{"formula": "Sc6Ni5Ir", "sg": "Cmmm", "xc": "r2SCAN meta-GGA", "bare intraband plasma frequency ħω_p [eV]": 5.42, "minimum unscreened plasma energy over polarizations [eV]": 5.31, "lowest plasmon energy ħω_pl [eV]": 13.38, "−ε_1/ε_2 at 633 nm": 0.22, "percentage of solar radiation absorbed by an opaque slab [%]": 41, "visible light transmission (VLT) through a 10 nm film [%]": 50}
{"formula": "Y2MgCu4Ga3", "sg": "P-4m2", "xc": "r2SCAN meta-GGA", "bare intraband plasma frequency ħω_p [eV]": 5.21, "minimum unscreened plasma energy over polarizations [eV]": 4.23, "lowest plasmon energy ħω_pl [eV]": 13.57, "−ε_1/ε_2 at 633 nm": 1.4, "percentage of solar radiation absorbed by an opaque slab [%]": 32, "visible light transmission (VLT) through a 10 nm film [%]": 50}